Calculated properties

Calculations on ZnPt<sub>3</sub>O<sub>6</sub> [Cmmm] (bands: r2scan, direction: fastest, kelvin: 300, field: 300, length: 50) with Monte Carlo on r²SCAN's valleys (remark: with couplings borrowed from higher states) yield a drift velocity of electrons at 300 kV/cm of 0.33 10⁷ cm/s, a mean energy of electrons at 300 kV/cm of 0.056 eV, a mean velocity of electrons over their first 50 nm at 300 kV/cm of 0.32 10⁷ cm/s and an electron mobility along the field by Monte Carlo of 16 cm²/(V s).

With ensemble Monte Carlo (on r²SCAN's valleys corrected by HSE06), we obtain for thortveitite-type scandium disilicate a drift velocity of electrons at 300 kV/cm of 0.40 10⁷ cm/s.

With ensemble Monte Carlo (on r²SCAN's valleys corrected by HSE06, with an input set by hand), we obtain for layered perovskite strontium orthotitanate (bands: hse06, direction: fastest, kelvin: 300, field: 300, length: 50, mass: 1.0) (remark: with an input chosen by hand) a drift velocity of electrons at 300 kV/cm of 0.32 10⁷ cm/s, a mean energy of electrons at 300 kV/cm of 0.044 eV, a mean velocity of electrons over their first 50 nm at 300 kV/cm of 0.321 10⁷ cm/s and an electron mobility along the field by Monte Carlo of 14 cm²/(V s).